Simulation summary

crystal & space group & system & theory & result \\
\hline
Mg6Bi3As & R-3 & - & HSE06 & theoretical minimum direct band gap 0.75 eV \\
V3WN4 & P-6m2 & - & the RPA on the bulk modulus (on r2SCAN's orbitals) & bulk modulus K calculated within the RPA 337 GPa \\
Ba3HfSe5 & C2/c & - & r2SCAN & heat of formation -2.08 eV atom⁻¹ \\
MgGa2GeO6 & C2/c & - & r2SCAN & volume per atom 10.7 Å³ per atom \\
Ca4HfAs4 & C2/m & - & r2SCAN & volume per atom 26.1 Å³ per atom \\
Mn3Al2Si & C2/m & double counting: fixed, bands: r2scan, kelvin: 600 & r2SCAN+DMFT at 600 K with a fixed double counting & percentage of magnetic-ion-derived states at the poorer edge of the DMFT gap Eg, reported as 0 if Eg is zero or set by a wide band 0.00 % \\
SrCu2S2 & I41/amd & - & HSE06, with r2SCAN's spin-orbit correction & theoretical energy gap of the cell's light-absorbing material 3.06 eV \\
ZrMnAu2 & F-43m & - & r2SCAN & heat of formation -0.33 eV atom⁻¹ \\